First-principles data

transition-state theory on r2SCAN+rVV10 predicts that the reaction MoOF4 → MoOF3* + F* at a full inhibitor layer of acetylacetone (enol) (bound by Hacac → C5H7O2* + ½ H2; 2.7 per nm²) on clean W(110) (A = 1.48 nm², P = 10 Pa) (remark: not checked against measurements; other bonds change too; the adsorbed precursor is ionized, so this holds only at about one per cell; with estimated vibrations) has a log10 of the forward rate per site in s⁻¹, ignoring the reverse reaction (400 °C) of 4.2.

transition-state theory on optB88-vdW//r2SCAN+rVV10 gives the reaction MoO2Cl2 → MoO2Cl* + Cl* at a full inhibitor layer of thiophene (bound by thiophene → C4H4S*; 2.6 per nm²), less one molecule per cell, on clean Mo(110) (A = 1.54 nm², P = 10 Pa) (remark: not checked against measurements; with estimated vibrations) a log10 of the forward rate per site in s⁻¹, ignoring the reverse reaction (400 °C) of 4.2.